DFT results

Q: What does r²SCAN+rVV10 with HSE06 band edges give for CuPN2 (110) on Ar (111)?
A: The valence offset (film less substrate) is 4.90 eV and the conduction offset (film less substrate) is -2.23 eV.

Q: What does r²SCAN+rVV10 with HSE06 band edges give for Fm-3m Mg2Ge(111) on Pnma Sb2S3(100)?
A: The valence offset (film less substrate) is 1.61 eV and the conduction offset (film less substrate) is 0.24 eV.